[r²SCAN] Hf-Zr-Fe-Cu compound HfZr3Fe4Cu2 [No. 1]: ρ_calc = 8.703 g/cm^3, mean nearest-neighbour distance = 2.395 Å, lattice parameter a = 4.927 Å, lattice constant b = 5.050 Å, cell parameter along the c axis = 7.348 Å, average distance from Zr to its 15 nearest neighbors = 2.972 Å